| Crystal | System | Functional | Remark | Log10 of the backward rate constant in s⁻¹ (300 °C, per site at unit coverages) |
|---|---|---|---|---|
| the reaction HCOOH* → HCO* + OH* on Ru(10-15) precovered with 0.6 cymene per nm² | 1.69 nm² cell, cymene: p-cymene | harmonic transition-state theory on r2SCAN+rVV10//rev-vdW-DF2 | the same calculation in rev-vdW-DF2 missed its lab check on clean surfaces' barriers; the search may have missed a lower arrangement of the layer | -1.7 |
| W(CH2)* dissociation to W* + CH2* over the Si-terminated tetragonal WSi2(112) slab | - | harmonic transition-state theory on RPBE//rev-vdW-DF2 | the surface itself rearranges | 5.9 |